{"formula": "4H-silicon carbide", "case": "initialized in form 1 of P63mc", "xc": "PBE+D3(BJ)", "remark": "doubtful: it includes the strain energy of another functional's geometry", "energy relative to the P3m1 structure [meV/atom]": -0.11}